Calculated properties

With r2SCAN+rVV10, we obtain for a ferroelectric o-phase (Pca21) Hf0.5Zr0.5O2 (001) layer between two grounded Nb (110) contacts (8 cation planes thick, ordered alloy, bcc Nb strained to fit the film, abrupt single-domain model, polarization counted from cubic fluorite, polarized from bottom to top, with one O moved from the film's outermost layer into the electrode at the bottom interface, one per 79 Å², neutral cell, planes counted from the interface that the polarization points away from) (remark: not checked against measurements) a DOS at the Fermi level in cation layer 1 of 0.14 per eV per cation, a DOS at the Fermi level in cation layer 2 of 0.0087 per eV per cation, a DOS at the Fermi level in cation layer 3 of 0.00080 per eV per cation, a DOS at the Fermi level in cation layer 4 of 0.00010 per eV per cation, a DOS at the Fermi level in cation layer 5 of 0.00017 per eV per cation and a DOS at the Fermi level in cation layer 6 of 0.0020 per eV per cation.
Calculations on atomic Cl adsorbed on Ni/Si-terminated NiSi(111) precovered with 3.5 N(CH3)2 per nm² (1.16 nm² of surface per periodic cell) with rev-vdW-DF2 yield a net QTAIM charge on the adsorbate of -0.74 e, a change in work function due to adsorption of 0.14 eV and a highest harmonic vibrational frequency of the adsorbate of 263 cm^-1.
Calculations on platinum dialuminide in Fm-3m (fluorite phase, relaxed tensile test along [100], constant confining pressure of 4 GPa, σ and ε referenced to the hydrostatically compressed crystal) with r2SCAN meta-GGA (remark: past the first instability in r2SCAN) yield a transverse strain ε⊥ orthogonal to [010] and the load under an applied tensile strain of 25% of -8.6 %, a transverse strain ε⊥ orthogonal to [010] and the load under an applied tensile strain of 27.5% of -9.2 %, a transverse strain ε⊥ orthogonal to [010] and the load under an applied tensile strain of 30% of -9.7 %, a transverse strain ε⊥ orthogonal to [010] and the load under an applied tensile strain of 32.5% of -10.2 %, a transverse strain ε⊥ orthogonal to [010] and the load under an applied tensile strain of 35% of -10.5 % and a transverse strain ε⊥ orthogonal to [010] and the load under an applied tensile strain of 37.5% of -11.0 %.
With a mean-field microkinetic model on rev-vdW-DF2 (worse than guessing on published processes), we obtain for thermal ALD of ZrAl3 on Al-terminated D023-ZrAl3(110) from Zr(CH3O)(MeCp)2(CH3), then Al(CH3)3 (doses: 10 Pa for 2 s then 100 Pa for 10 s, with 5 s purges) (remark: this model missed its lab check; the model has no sink for the precursor's carbon, so any that stays limits growth; no growth of ZrAl3, with solid ZrC favoured; that may be false, as this functional puts deposition too far uphill) a net GPC (Al, 100 °C) of 0.00 atoms/nm² and a net GPC (Zr, 100 °C) of 0.00 atoms/nm².
Calculations on the (Hf(Si) + N(O)) complex in alpha-quartz silica in P3_221 (lowest-energy structure taken separately for each charge) with HSE06 hybrid DFT (remark: the supercell may bias an open shell's anisotropy; depends on the cell's size; not checked against measurements) yield a lowest of the three principal elastic dipole components, charge +2, Fermi level pinned to the VBM (positive = lattice dilation) of -22.8 eV, a second-largest principal value of the elastic dipole tensor Pij at q = +2 with the Fermi level at the valence band edge (positive sign for expansion) of 3.1 eV and a largest principal elastic dipole component, q = +2, Fermi level referenced to and set at the VBM (positive sign for lattice dilation) of 14.4 eV.
Calculations on the Ir(Ga) defect in IGZO in P2/m (Ga and Zn ordered in rows, charge 0, spin 1, about Cs symmetry, nucleus: Ir with 5 O at 2.02 to 2.10 Å, part of the defect and with the most spin) with r2SCAN on HSE06 geometries (remark: transition-metal guests' couplings missed their lab check; the orbital term is left out, and may be large; the isotropic part lacks core polarization; in a test radical the isotropic part was over 25% off the all-electron value) yield an anisotropic ¹⁹³Ir hyperfine constant b (A∥ = a + 2b) of -19.0 MHz.
With rev-vdW-DF2, we obtain for the band of the Ir-H stretch of IrH bonded to 9 Ir (one mode per cell) at the reacting site after the step OH* → O* + H* (earlier: OH is adsorbed alone) on clean Ir(111) surface (cell covering 1.0 square nanometres) (remark: not checked against measurements; the product may have lower forms) an infrared intensity per cell for polarization perpendicular to the surface of 0.1 km/mol.
Calculations on a single Ni atom adsorbed at the B step edge (triangular microfacet) of Al(111) with r2SCAN+rVV10 (remark: this method missed its lab check on metal adatoms; the adatom is metastable, as it's lower once it enters or rearranges the surface) yield a step-foot adsorption energy, E_ads = E(slab+atom) − E(slab) − E(atom) of -5.002 eV.
Calculations on the (H(i) + N(i)) complex in wurtzite gallium nitride (total magnetic moment 1 μB for q = +1 and 0 μB for q = 0) with HISS (remark: such values missed their lab check) yield a classical (Franck-Condon) emission energy for radiative electron capture at charge +1 of 1.09 eV, a Franck-Condon photoionization energy for electron release from charge 0 of 2.93 eV, a vertical optical emission energy, defect to valence band, charge 0 before capture of 1.13 eV and a Franck-Condon photoionization energy for hole release from charge +1 of 2.97 eV.
Calculations on C on N's site next to Ga on Al's site in wurtzite AlN in P63mc (in its lowest form at each charge) with DD-r2SCAN (remark: its two charges lie on unlike sites or axes; not checked against measurements) yield an acceptor ionization energy (0/-) of 2.22 eV, a pressure coefficient of the (0/-1) charge transition level with respect to the valence band edge of 4 meV/GPa and a pressure coefficient of EC − ε(0/-1) of 40 meV/GPa.
With rev-vdW-DF2, we obtain for crystalline Cr(C4H6)(CO)4 in which C4H6 corresponds to SMILES C=CC=C (crystal of discrete molecules packed in P-1, 2 f.u. in the primitive cell) (remark: this method missed its lab check on differences between like compounds) a ΔE_ZPE (gas minus crystal) of -3.7 kJ mol⁻¹.
With r2SCAN+rVV10, we obtain for Zr_ad on free-standing ML h-BN (remark: not checked against measurements) a binding energy of the free neutral atom to the sheet (positive if bound) of 1.02 eV.
Calculations on an additional O atom in a-Ti38B25N37 (averaged over cells, most stable site half occupied in equilibrium with ideal triplet O2 gas) with r2SCAN meta-GGA (remark: not checked against measurements; a cell of the glass isn't fully settled; a most stable site has a host atom moved to another place, and a lower one may have been missed; a site's energy may be too low, if the glass itself settled; a learned potential made the glass) yield a log₁₀ P (gas pressure P in bar) at 25 °C of -148.6, a log₁₀ P (gas pressure P in bar) at 100 °C of -116.9 and a log₁₀ P (gas pressure P in bar) at 400 °C of -60.7.
With PBEsol on HSE06 geometries, we obtain for the (Mg(Si) + Ti(Si)) complex in 4H-silicon carbide in P6_3mc (4H polytype, charge 0, spin 1, on the quasi-cubic site of Si and the quasi-cubic site of Si, about C1 symmetry, nucleus: C with 3 Si at 1.85 to 1.87 Å and 1 Mg at 2.14 Å, with the most spin) (remark: the ground state is unsure) a ¹³C isotropic hyperfine parameter a_iso of 11.8 MHz, a dipolar part of the ¹³C hyperfine interaction, (A∥ − A_iso)/2 of 16.2 MHz and a spin density integrated over the atom's Voronoi cell of 0.357 electrons.
Calculations on the band of the S-H stretch of weakly hydrogen-bonded SH bonded to Ge (mixed with the S-H stretch of SH bonded to Ge; one mode per cell) at the reacting site before the step S-H* + Hf(NMe2)4 → S-Hf(NMe2)3* + HNMe2 on Ge(100)-(2×1), with one SH and one H on each dimer, and every SH on the same side of the row (1.3 nm² cell) with GGA-PBEsol (remark: not checked against measurements) yield an infrared intensity per cell for polarization perpendicular to the surface of 0.4 km/mol.
With ωB97M-V//ωB97X-D3(BJ), we obtain for the addition CrO2Cl2(g) + NH3(g) → Cr(NH2O)(OH)Cl2(g) (remark: not checked against measurements; part of the path wasn't followed, so the barrier may be higher) an enthalpy of the activated complex at 298 K relative to the separated-reactant asymptote (triplet route, elementary step 2 of 2) of -7.9 kJ mol⁻¹.
Calculations on the Ru(Al) defect in normal spinel magnesium aluminate with r2SCAN meta-GGA (remark: the spin is unsure) yield a Ru local moment for q = 0 (PAW sphere) of 0.88 μB.
With r2SCAN+rVV10, we obtain for a parallel-plate capacitor of wurtzite-type Al0.67Sc0.33N(0001) with both Mo(110) plates grounded (8 cation planes thick, ordered alloy with zigzag chains of the rarer cation, bcc Mo strained to fit the film, abrupt single-domain model, with W in place of the metal of the electrode's first plane at its top interface, polarized toward the top interface, at the interface that the polarization points toward) (remark: not checked against measurements) a distance between the film's outermost cation plane and the first electrode plane of 2.62 Å, a buckling of the first electrode layer of 0.35 Å, a net Bader charge on the half of the electrode adjacent to the interface of -3.78 e/nm², a mean QTAIM charge of the outermost N atoms in the film of -2.21 e and a maximum N–cation rumpling at the film's termination (positive for N outward) of -0.36 Å.
Calculations on the rupture of the Si–N linkage of Si(NHSiH3)2(NH2)–NHSiH3 (a molecular model of silicon nitride) by H3PO4 and H3O⁺ acting together in water (1 M pre-complexed etchant, +3 explicit H2O, associative route) with ωB97M-V/C-PCM//B3LYP-D4 (remark: this method missed its lab check) yield a Gibbs energy change ΔG for forming the prereaction complex from the separated reactants at 25 °C of -28.9 kJ mol⁻¹, a ΔG‡(TS1) vs. separated reactants (Si–O formation, 25 °C) of 28.4 kJ mol⁻¹, a Gibbs energy change from the separated reactants to the first intermediate (adduct) at 25 °C of -14.0 kJ mol⁻¹, a ΔG‡(TS2, H transfer) measured from the separated reactants at 25 °C of -4.2 kJ mol⁻¹, a G(INT2, adduct) − G(separated reactants) at 25 °C of -38.3 kJ mol⁻¹ and a Gibbs energy ΔG of the Si–N bond-breaking transition state TS3 at 25 °C referenced to infinitely separated reactants of -20.0 kJ mol⁻¹.
Calculations on the gas-phase reaction SiBr4 + H2O2 → SiBr3OOH + HBr with PW6B95-D3(BJ)//ωB97X-D3(BJ) (remark: the same calculation in ωB97M-V missed its lab check on activation energies) yield a Δ‡H at 298 K (singlet PES, referenced to separated reactants) of 88.3 kJ mol⁻¹.
Calculations on a single Ni atom adsorbed on Cu(111) at a biaxial strain of −1.5% with transition-state theory on PBEsol with r2SCAN+rVV10's prefactor (remark: not checked against measurements; functionals disagree on its spin; only a scale, as the barrier is under 3 kT) yield an adatom hop rate per path along the easy diffusion direction at 25 °C of 4e+11 s⁻¹, an adatom hop rate per path along the easy diffusion direction at 100 °C of 5.6e+11 s⁻¹, an adatom hop rate per path along the easy diffusion direction at 250 °C of 8.2e+11 s⁻¹ and an adatom hop rate per path along the easy diffusion direction at 400 °C of 1e+12 s⁻¹.
With transition-state theory with Eckart tunneling on ωB97M-V//ωB97X-D3(BJ), we obtain for the gas-phase reaction MoOF4 + CH3CH(CH3)OH → MoO(CH3CH(CH3)O)F3 + HF (remark: this method missed its lab check on rates) a log10 of the per-collision reaction probability at 100 °C in the high-pressure limit of -6.1, a log10 of the per-collision reaction probability at 200 °C in the high-pressure limit of -6.0, a log10 of the per-collision reaction probability at 300 °C in the high-pressure limit of -6.0 and a log10 of the per-collision reaction probability at 400 °C in the high-pressure limit of -5.9.
With r2SCAN+rVV10//rev-vdW-DF2, we obtain for Mo(C6H6)2 adsorbed on the Mo(321) surface precovered with 10.8 × 10^14 O atoms/cm² (1.67 nm² of surface per periodic cell) (remark: the same calculation in rev-vdW-DF2 missed its lab check on clean surfaces; includes a transfer of charge that depends on the cell, and is probably overstated; an adsorbed state may be short-lived; it may split as it lands; an adsorbate's ring lies on the surface, and has nearly left its metal; it binds differently on the clean surface) a ΔΔE_ads vs. clean surface (positive = weaker binding) of 4.21 eV.
With rev-vdW-DF2 on r2SCAN+rVV10 geometries, we obtain for single Cd atom on free-standing monolayer 1H-MoTe2 with a single Mo vacancy (remark: the same calculation in r2SCAN+rVV10 missed its lab check) a binding energy at the most stable site, relative to the free atom (positive = bound) of 1.08 eV, a transition-state energy relative to the isolated atom, for passage through the sheet of 0.04 eV, an energy of the most strongly bound site measured from the adatom state on the pristine sheet of -0.91 eV and an energy of the penetration transition state referenced to the adatom on the pristine sheet of 0.21 eV.
Calculations on the reaction O-H* + Zr(OMe)4 → O-Zr(OMe)3* + MeOH (first ligand exchange) on hydroxylated α-Al2O3(0001) (15.3 bridging OH nm⁻²) (calculated in a cell of 1.37 square nanometers) with r2SCAN+rVV10 yield an E_HOMO − E_vac of the slab after the reaction step with any gaseous product removed of -5.97 eV, an energy of the slab's lowest unoccupied state relative to the vacuum level after reaction and removal of any gas-phase product of -0.89 eV and a change in slab dipole per cell along the outward normal from before to after the step, once any volatile product has left of -0.44 e Å.
With HSE06 hybrid DFT, we obtain for Bi on Si's site in beta-Si3N4 in P63/m (charge -1, Bi relaxed off the site, like an interstitial beside a vacancy) (remark: its small supercell probably lowers the symmetry) an on-site force constant of Bi along the softest direction of 15.8 eV/Å², an on-site force constant of Bi along the intermediate principal axis of 16.7 eV/Å² and an on-site force constant of Bi along the stiffest direction of 30.7 eV/Å².
Calculations on a near-interface dangling-bond defect on a Si atom bonded to three O atoms, in SiO2 on the polar (0001)/(000-1) surfaces of 4H-SiC (4.6 Å into the amorphous SiO2 from interface 1, the Si face, (0001), of 4H-SiC against SiO2, total charge 0, reaction: Si• + H2S → Si-SH + H) with LC-ωPBE + transition-state theory with a kT/h prefactor (remark: one path at one site in one model; an end point may not be fully relaxed; not checked against measurements) yield a log10(k_reverse [s⁻¹]) at 125 °C, incl. ZPE of 10.4 and a log10(k_reverse [s⁻¹]) at 400 °C, incl. ZPE of 11.7.
With transition-state theory on r2SCAN+rVV10, we obtain for a single Mg adatom on the Zn(0001) surface (remark: this method missed its lab check on barriers; only a scale, as the barrier is under 3 kT) an adatom hop rate per path along the easy diffusion direction at 25 °C of 6.5e+11 s⁻¹, an adatom hop rate per path along the easy diffusion direction at 100 °C of 7.2e+11 s⁻¹, an adatom hop rate per path along the easy diffusion direction at 250 °C of 8e+11 s⁻¹ and an adatom hop rate per path along the easy diffusion direction at 400 °C of 8.5e+11 s⁻¹.
With r2SCAN + one-dimensional multiphonon theory with HSE06 coupling, we obtain for Tc on Zr's site in monoclinic ZrO2 in P21/c (net spin 3 μB at charge 0 and 2 μB at charge -1) (remark: from an extrapolated curve; such values missed their lab check badly, and real capture can be far faster) a σn(T = 300 K) for direct multiphonon capture of an electron at a defect of charge 0 of 4.2e-15 cm².
With r2SCAN+rVV10, we obtain for the band of the bend of OH bonded to three La (mixed with the antisymmetric La-O stretch of OH bonded to three La; the 5th highest in wavenumber of 6 such; 6 modes per cell) on hydroxylated (0001) surface of hexagonal La2O3 with 10.0 OH groups per square nanometer (cell covering 1.2 square nanometres) (remark: such values missed their lab check in r2SCAN+rVV10; one of several forms of this termination) an intensity-weighted mean harmonic frequency of 515 cm^-1 and a harmonic frequency with H replaced by D of 406 cm^-1.
Calculations on an In atom (bonded to 5 O; 3.89 Å from the defect) at an O vacancy (charge 0; the missing O was bonded to 3 In and 1 Zn; nearest metals In at 2.1 Å, Zn at 2.1 Å, In at 2.1 Å, In at 2.4 Å and In at 3.8 Å) in amorphous In-Zn oxide (In:Zn = 5:1) with LAK on r2SCAN geometries (remark: such values missed their lab check, which had only other elements; a learned potential made the glass; it may ionize in a larger cell) yield a ¹¹⁵In quadrupolar coupling constant C_Q of 148 MHz.
With r2SCAN + Landauer transport, we obtain for Ni at the symmetric Σ9 (114)[1-10] tilt GB in Rh (fcc) (substitutional at Rh site, 0.82 solute atoms/nm²) (remark: this method missed its lab check on pure metals' clean boundaries; what a magnetic solute adds depends strongly on the functional; the functionals differ on the solute's moment; may not be converged) a spin-up resistance-area product of 0.836 fΩ m² and a RA of the spin-down channel alone of 0.821 fΩ m².